Simulation summary

LAK gives YRuSi (Pnma) (r2SCAN structure, axes b < a < c) a resistivity–mean free path product for transport along a, constant-λ approximation of 30.8 ×10⁻¹⁶ Ω m², a (ρ₀λ)_b, constant mean free path of 12.0 ×10⁻¹⁶ Ω m², a ρλ along the c axis at constant λ of 16.9 ×10⁻¹⁶ Ω m² and a resistivity-mean free path product ρλ in the constant-λ approximation (from the orientationally averaged conductivity) of 17.2 ×10⁻¹⁶ Ω m².
TASK predicts that Li₂AgIn (F4̄3m) (remark: not checked against measurements) has a ρ₀λ figure of merit in the constant-mean-free-path approximation of 9.84 ×10⁻¹⁶ Ω m².
LAK gives Pd₃Bi₂S₂ (C2/m) (r2SCAN structure, axes c < b < a) a resistivity-mean free path product ρλ in the constant-λ approximation (from the orientationally averaged conductivity) of 24.6 ×10⁻¹⁶ Ω m².
r2SCAN gives Y₃Ni₄B₄C₃ (I4/mmm) (r2SCAN structure) a resistivity–mean free path product for transport along a, constant-λ approximation of 17.6 ×10⁻¹⁶ Ω m², a ρλ along the c axis at constant λ of 29.8 ×10⁻¹⁶ Ω m² and a resistivity-mean free path product ρλ in the constant-λ approximation (from the orientationally averaged conductivity) of 20.4 ×10⁻¹⁶ Ω m².
PBEsol predicts that LiC6 (P6/mmm) (r2SCAN structure) has a resistivity–mean free path product for transport along a, constant-λ approximation of 9.42 ×10⁻¹⁶ Ω m², a ρλ along the c axis at constant λ of 38.9 ×10⁻¹⁶ Ω m² and a resistivity-mean free path product ρλ in the constant-λ approximation (from the orientationally averaged conductivity) of 12.6 ×10⁻¹⁶ Ω m².
r2SCAN predicts that L12 NbRh₃ (remark: not checked against measurements) has a ρ₀λ figure of merit in the constant-mean-free-path approximation of 9.44 ×10⁻¹⁶ Ω m².
r2SCAN gives Y₃WB₇ (Cmcm) (r2SCAN structure, axes a < c < b) a resistivity–mean free path product for transport along a, constant-λ approximation of 51.8 ×10⁻¹⁶ Ω m², a (ρ₀λ)_b, constant mean free path of 82.7 ×10⁻¹⁶ Ω m², a ρλ along the c axis at constant λ of 82.0 ×10⁻¹⁶ Ω m² and a resistivity-mean free path product ρλ in the constant-λ approximation (from the orientationally averaged conductivity) of 68.8 ×10⁻¹⁶ Ω m².
PBEsol gives Nb3Be2 (P4/mbm) (remark: not checked against measurements) a resistivity–mean free path product for transport along a, constant-λ approximation of 10.7 ×10⁻¹⁶ Ω m², a ρλ along the c axis at constant λ of 7.31 ×10⁻¹⁶ Ω m² and a direction-averaged ρ₀λ product (constant mean free path approximation) of 9.27 ×10⁻¹⁶ Ω m².
HSE06 gives EuGe2-type BaSi₂ (r2SCAN structure) a resistivity–mean free path product for transport along a, constant-λ approximation of 29.7 ×10⁻¹⁶ Ω m², a ρλ along the c axis at constant λ of 38.1 ×10⁻¹⁶ Ω m² and a resistivity-mean free path product ρλ in the constant-λ approximation (from the orientationally averaged conductivity) of 32.0 ×10⁻¹⁶ Ω m².
r2SCAN + spin-orbit coupling gives HfNi3 (R-3m) (r2SCAN structure) a resistivity–mean free path product for transport along a, constant-λ approximation of 61.3 ×10⁻¹⁶ Ω m², a ρλ along the c axis at constant λ of 28.3 ×10⁻¹⁶ Ω m² and a resistivity-mean free path product ρλ in the constant-λ approximation (from the orientationally averaged conductivity) of 44.1 ×10⁻¹⁶ Ω m².
PBEsol gives TiOsGe (Ima2) (r2SCAN structure, axes c < a < b) a resistivity–mean free path product for transport along a, constant-λ approximation of 28.0 ×10⁻¹⁶ Ω m², a (ρ₀λ)_b, constant mean free path of 72.3 ×10⁻¹⁶ Ω m², a ρλ along the c axis at constant λ of 63.7 ×10⁻¹⁶ Ω m² and a resistivity-mean free path product ρλ in the constant-λ approximation (from the orientationally averaged conductivity) of 45.9 ×10⁻¹⁶ Ω m².
r2SCAN + spin-orbit coupling predicts that Ba₂Mg₁₇ (R3̄m) (r2SCAN structure) has a resistivity–mean free path product for transport along a, constant-λ approximation of 23.4 ×10⁻¹⁶ Ω m², a ρλ along the c axis at constant λ of 19.3 ×10⁻¹⁶ Ω m² and a resistivity-mean free path product ρλ in the constant-λ approximation (from the orientationally averaged conductivity) of 21.9 ×10⁻¹⁶ Ω m².
RPBE predicts that LaRh₃Si₂ (P6/mmm) (remark: not checked against measurements; the lattice has imaginary phonons at 295 K in one or more functionals) has a resistivity–mean free path product for transport along a, constant-λ approximation of 42.4 ×10⁻¹⁶ Ω m², a ρλ along the c axis at constant λ of 8.29 ×10⁻¹⁶ Ω m² and a direction-averaged ρ₀λ product (constant mean free path approximation) of 17.9 ×10⁻¹⁶ Ω m².
LAK gives L12 Al₃Sc (remark: not checked against measurements) a ρ₀λ figure of merit in the constant-mean-free-path approximation of 13.2 ×10⁻¹⁶ Ω m².
r2SCAN predicts that ThCr2Si2-type SrCo2Si2 (I4/mmm) (r2SCAN structure) has a resistivity–mean free path product for transport along a, constant-λ approximation of 21.2 ×10⁻¹⁶ Ω m², a ρλ along the c axis at constant λ of 17.4 ×10⁻¹⁶ Ω m² and a resistivity-mean free path product ρλ in the constant-λ approximation (from the orientationally averaged conductivity) of 19.8 ×10⁻¹⁶ Ω m².
r2SCAN + spin-orbit coupling gives Sc₂Ni₂In (P4/mbm) (r2SCAN structure) a resistivity–mean free path product for transport along a, constant-λ approximation of 25.7 ×10⁻¹⁶ Ω m², a ρλ along the c axis at constant λ of 11.6 ×10⁻¹⁶ Ω m² and a resistivity-mean free path product ρλ in the constant-λ approximation (from the orientationally averaged conductivity) of 18.3 ×10⁻¹⁶ Ω m².
r2SCAN + spin-orbit coupling gives hcp Mg (P6₃/mmc) (remark: not checked against measurements) a resistivity–mean free path product for transport along a, constant-λ approximation of 10.9 ×10⁻¹⁶ Ω m², a ρλ along the c axis at constant λ of 9.71 ×10⁻¹⁶ Ω m² and a direction-averaged ρ₀λ product (constant mean free path approximation) of 10.5 ×10⁻¹⁶ Ω m².
PBEsol predicts that NbGa3 (I4/mmm) (r2SCAN structure) has a resistivity–mean free path product for transport along a, constant-λ approximation of 52.3 ×10⁻¹⁶ Ω m², a ρλ along the c axis at constant λ of 36.6 ×10⁻¹⁶ Ω m² and a resistivity-mean free path product ρλ in the constant-λ approximation (from the orientationally averaged conductivity) of 45.7 ×10⁻¹⁶ Ω m².
r2SCAN + spin-orbit coupling gives AuTlSb (Pna2₁) (r2SCAN structure, axes c < a < b) (remark: without dispersion, so weakly bound layers or chains may lie too far apart) a resistivity–mean free path product for transport along a, constant-λ approximation of 94.7 ×10⁻¹⁶ Ω m², a (ρ₀λ)_b, constant mean free path of 51.5 ×10⁻¹⁶ Ω m², a ρλ along the c axis at constant λ of 83.2 ×10⁻¹⁶ Ω m² and a resistivity-mean free path product ρλ in the constant-λ approximation (from the orientationally averaged conductivity) of 71.5 ×10⁻¹⁶ Ω m².
r2SCAN gives LuNi₄Sn (F4̄3m) (r2SCAN structure) a ρ₀λ figure of merit in the constant-mean-free-path approximation of 15.8 ×10⁻¹⁶ Ω m².
r2SCAN + spin-orbit coupling gives ZrPtGa (P6̄2m) (r2SCAN structure) a resistivity–mean free path product for transport along a, constant-λ approximation of 511 ×10⁻¹⁶ Ω m², a ρλ along the c axis at constant λ of 9.64 ×10⁻¹⁶ Ω m² and a resistivity-mean free path product ρλ in the constant-λ approximation (from the orientationally averaged conductivity) of 27.9 ×10⁻¹⁶ Ω m².
r2SCAN predicts that MnP-type ZrTe (Pnma) (r2SCAN structure, axes b < c < a) has a resistivity–mean free path product for transport along a, constant-λ approximation of 40.4 ×10⁻¹⁶ Ω m², a (ρ₀λ)_b, constant mean free path of 33.4 ×10⁻¹⁶ Ω m², a ρλ along the c axis at constant λ of 57.3 ×10⁻¹⁶ Ω m² and a resistivity-mean free path product ρλ in the constant-λ approximation (from the orientationally averaged conductivity) of 41.6 ×10⁻¹⁶ Ω m².
HSE06 gives Zr₂Ir (I4/mcm) (r2SCAN structure) (remark: the lattice has imaginary phonons at 295 K in one or more functionals) a resistivity–mean free path product for transport along a, constant-λ approximation of 14.8 ×10⁻¹⁶ Ω m², a ρλ along the c axis at constant λ of 15.7 ×10⁻¹⁶ Ω m² and a resistivity-mean free path product ρλ in the constant-λ approximation (from the orientationally averaged conductivity) of 15.1 ×10⁻¹⁶ Ω m².
LAK gives CaZnGe (P6₃/mmc) (r2SCAN structure) (remark: its Fermi surface is small, so slight doping could change this greatly) a resistivity–mean free path product for transport along a, constant-λ approximation of 173 ×10⁻¹⁶ Ω m², a ρλ along the c axis at constant λ of 174 ×10⁻¹⁶ Ω m² and a resistivity-mean free path product ρλ in the constant-λ approximation (from the orientationally averaged conductivity) of 173 ×10⁻¹⁶ Ω m².
PBEsol gives Zr₃As₂ (Pnma) (r2SCAN structure, axes b < c < a) a resistivity–mean free path product for transport along a, constant-λ approximation of 31.4 ×10⁻¹⁶ Ω m², a (ρ₀λ)_b, constant mean free path of 36.0 ×10⁻¹⁶ Ω m², a ρλ along the c axis at constant λ of 24.4 ×10⁻¹⁶ Ω m² and a resistivity-mean free path product ρλ in the constant-λ approximation (from the orientationally averaged conductivity) of 29.8 ×10⁻¹⁶ Ω m².
r2SCAN predicts that Re2SbO6 (C2/c) (r2SCAN structure, axes b < c < a) has a resistivity-mean free path product ρλ in the constant-λ approximation (from the orientationally averaged conductivity) of 29.4 ×10⁻¹⁶ Ω m².
r2SCAN + spin-orbit coupling gives LiNi₂Si (Fm3̄m) (remark: not checked against measurements) a ρ₀λ figure of merit in the constant-mean-free-path approximation of 6.34 ×10⁻¹⁶ Ω m².
PBEsol gives SrAl2Si2 (P-3m1) (r2SCAN structure) a resistivity–mean free path product for transport along a, constant-λ approximation of 50.9 ×10⁻¹⁶ Ω m², a ρλ along the c axis at constant λ of 123 ×10⁻¹⁶ Ω m² and a resistivity-mean free path product ρλ in the constant-λ approximation (from the orientationally averaged conductivity) of 63.2 ×10⁻¹⁶ Ω m².
r2SCAN + spin-orbit coupling gives Ta₂N (P3̄m1) (remark: not checked against measurements) a resistivity–mean free path product for transport along a, constant-λ approximation of 12.5 ×10⁻¹⁶ Ω m², a ρλ along the c axis at constant λ of 7.92 ×10⁻¹⁶ Ω m² and a direction-averaged ρ₀λ product (constant mean free path approximation) of 10.5 ×10⁻¹⁶ Ω m².
r2SCAN + spin-orbit coupling predicts that Li₄Ba₃Sn₈ (C2/m) (r2SCAN structure, axes b < c < a) has a resistivity-mean free path product ρλ in the constant-λ approximation (from the orientationally averaged conductivity) of 86.3 ×10⁻¹⁶ Ω m².
PBEsol predicts that C15 HfW2 (Fd-3m) (r2SCAN structure) has a ρ₀λ figure of merit in the constant-mean-free-path approximation of 15.0 ×10⁻¹⁶ Ω m².
r2SCAN predicts that alpha-AuSe (r2SCAN structure, axes b < c < a) (remark: without dispersion, so weakly bound layers or chains may lie too far apart) has a resistivity-mean free path product ρλ in the constant-λ approximation (from the orientationally averaged conductivity) of 116 ×10⁻¹⁶ Ω m².